| crystal | symmetry | case | method | remark | result | lab value |
|---|---|---|---|---|---|---|
| orthorhombic Mg₂Sb₃AsO₁₂ | Cmm2 | - | r2SCAN | - | V/N 10.7 Å^3/atom | - |
| tetragonal BaCuGaP₂ | I-4m2 | - | SevenNet-0 (machine-learned potential) | - | Hill shear modulus 13.01 GPa; Hill Young's modulus E_H 35.85 GPa; second-order elastic constant C11 96.22 GPa; second-order elastic constant C12 36.08 GPa; second-order elastic constant C13 34.68 GPa; second-order elastic constant C33 54.11 GPa | - |
| tetragonal TiGeO₄ | P-42₁m | -0.75% biaxial strain in the (001) plane | PBE0 | - | calculated minimum direct band gap 3.949 eV | - |
| defect chalcopyrite HgGa2Se4 | I-4 | +2% biaxial strain in the (001) plane | r2SCAN | - | hole conductivity effective mass (directional harmonic mean) 0.314 m₀; energy relative to the unstrained structure 2.500 meV atom⁻¹; average in-plane stress (tensile positive) 0.804 GPa | - |
| monoclinic ordered AlAs₀.₅Sb₀.₅ | Cm | - | PBE+D3 | doubtful: it includes the strain energy of another functional's geometry | E_rel (reference: Cm ordering, 61% unlike pairs) 14.11 meV atom⁻¹ | - |
| ordered ZnCl₀.₅Br₁.₅ | - | two-dimensional structure | PBE | - | average nearest-neighbor distance 2.578 angstrom; thickness d from the bottommost to the topmost atom 3.166 angstrom; lattice constant a 3.755 angstrom; b-axis length 12.92 angstrom; mean distance between the zinc site and the 6 closest atoms 2.607 angstrom | - |
| trigonal In₂Ga₃AlSb₆ | P3m1 | - | PBEsol | - | E_f -0.09 eV/atom | - |
| trigonal ordered Si₀.₅Ge₀.₅ | P3m1 | - | GFN1-xTB (tight binding) | - | V/N 23.1 Å^3/atom | - |
| monoclinic AgZn₂GaO₄ | P2/m | on the lattice of AgCd2GaO4 | PBEsol | - | average nearest-neighbor distance 2.118 angstrom; mean distance between the zinc site and the 6 closest atoms 2.301 angstrom | - |
| Ca2P | R-3m | -1.5% biaxial strain in the (0001) plane | r²SCAN+D3(BJ) | - | mean density of states in a window of roughly ±0.2 eV centred on E_F 0.471 states/eV per atom; mean carrier speed at the Fermi energy 3.697 10⁵ m/s; energy relative to the unstrained structure 3.933 meV atom⁻¹; average in-plane stress (tensile positive) -1.214 GPa | - |
| orthorhombic ordered W₀.₅Mo₀.₅ | Cmmm | - | LDA | - | lattice constant a 3.128 angstrom; b-axis length 4.427 angstrom; lattice parameter c 4.430 angstrom; crystal density 15.15 g/cm3; average nearest-neighbor distance 2.710 angstrom | - |
| orthorhombic Ni₂GeNb | Pmmn | - | PBEsol | - | E_f -0.32 eV/atom | - |
| tetragonal Pd₃Bi₂AlI₂ | I-4m2 | at 1.5 GPa | PBE+D3(BJ) | - | V/N 23.8 Å^3/atom | - |
| MnCuCd2 | P4/mmm | on the lattice of MnCuZn2 | PBE | - | net magnetic moment μ 0.65 μB per atom | - |
| trigonal Sn₂CdSeTe₂ | P3m1 | - | PBE | - | bulk elastic modulus 42 GPa | - |
| rhombohedral NaYF₄ | R-3m | on the lattice of NaInF4 | WC | - | calculated minimum direct band gap 7.320 eV | - |
| PbBrI | - | two-dimensional structure | r2SCAN | - | calculated minimum direct band gap 3.454 eV | - |
| orthorhombic NiCr₃C₄ | Pmmm | - | PBEsol | doubtful: it includes the strain energy of another functional's geometry | E_f 0.33 eV/atom | - |
| monoclinic WGeSi | Pm | - | PET-OMAD-S (machine-learned potential) | without LO-TO splitting | ω_max(Γ) 382 1/cm | - |
| TaMo3S6Se2 | Pm | -1% biaxial strain in the (001) plane | optB88-vdW | - | calculated band gap 0.00 eV | - |
| monoclinic Pb₂Sn₂S₃Se | Cm | - | LDA | - | V/N 25.1 Å^3/atom | - |
| orthorhombic TiNbO₄ | Cmmm | - | PBE | - | V/N 11.3 Å^3/atom | - |
| tetragonal BaSrTi₂O₆ | P4/mmm | +0.75% uniaxial strain along [001] | rigid-ion Morse (force field) | - | energy relative to the unstrained structure 0.308 meV atom⁻¹; uniaxial stress σ (positive in tension) 1.069 GPa | - |
| cubic TaAl₁₂ | Im-3 | - | revTPSS | - | V/N 16.9 Å^3/atom | - |
| monoclinic Fe₂Ni₅ | C2/m | +1.5% biaxial strain in the (001) plane | PBE | - | net magnetic moment μ 1.21 μB per atom | - |
| tetragonal AgCu₂AuSn₂ | I4mm | - | PET-OMat-S (machine-learned potential) | - | V/N 18.7 Å^3/atom | - |
| trigonal Nb₃CS₂ | P-3m1 | at 12 GPa | PW91 | - | mean density of states in a window of roughly ±0.4 eV centred on E_F 0.650 states/eV per atom | - |
| rhombohedral LiAlSn₂O₆ | R3 | +2.4% biaxial strain in the (0001) plane, other dimensions held | rigid-ion Morse (force field) | - | energy relative to the unstrained structure 15.48 meV atom⁻¹; average in-plane stress (tensile positive) 9.311 GPa | - |
| rhombohedral Bi2Se3 | R-3m | - | HSE06@PBE | - | calculated minimum direct band gap 0.518 eV | band gap = 0.27 eV (tetradymite, 298 K) |
| AlInO3 | R3c | -1.6% biaxial strain in the (0001) plane | PET-OMAD-S (machine-learned potential) | - | energy relative to the unstrained structure 7.384 meV atom⁻¹; average in-plane stress (tensile positive) -7.398 GPa | - |
| trigonal ordered Cd₀.₅Zn₀.₅Te | P3m1 | - | PBEsol | - | E_f -0.37 eV/atom | - |
| TiMn4Al8 | I4/mmm | - | PBE | - | E_f -0.29 eV/atom | - |